* lanthanum indate (space group Pnma): DFT (r2SCAN) (remark: a coarse k-mesh leaves it low) electronic permittivity ε<sub>el</sub> 4.5
* gallium arsenide (space group F-43m): DFT (r2SCAN) (remark: a coarse k-mesh leaves it low) electronic permittivity ε<sub>el</sub> 10.8 [measured: electronic permittivity 10.9 (used at 9-11 um)]
* SrF2 (space group Fm-3m): DFT (r2SCAN) (remark: a coarse k-mesh leaves it low) electronic permittivity ε<sub>el</sub> 2.2 [measured: electronic permittivity 2.08 (square of refractive index, labelled sodium D line)]
* ZnO (space group P63mc): DFT (r2SCAN) (remark: a coarse k-mesh leaves it low) electronic permittivity ε<sub>el</sub> 4.3 [measured: ZnO (wurtzite, P63mc): electronic permittivity 4]
* beryllium oxide (space group P6<sub>3</sub>mc): DFT (r2SCAN) (remark: a coarse k-mesh leaves it low) electronic permittivity ε<sub>el</sub> 2.9 [measured: BeO (alpha, P63mc): electronic permittivity 3 (300 K, approximate)]
* CuAlSe2 (space group I-42d): DFT (r2SCAN) (remark: a coarse k-mesh leaves it low) electronic permittivity ε<sub>el</sub> 6.8 [measured: electronic permittivity 6.3 (chalcopyrite, from refractive index squared)]
* potassium chloride (space group Fm-3m): DFT (r2SCAN) (remark: a coarse k-mesh leaves it low) electronic permittivity ε<sub>el</sub> 2.3 [measured: electronic permittivity 2.2 (sylvite, above 10^12 Hz)]
* silver indium telluride (space group I-42d): DFT (r2SCAN) (remark: a coarse k-mesh leaves it low) electronic permittivity ε<sub>el</sub> 8.9 [measured: electronic permittivity 6.48 (300 K, E perpendicular to [111])]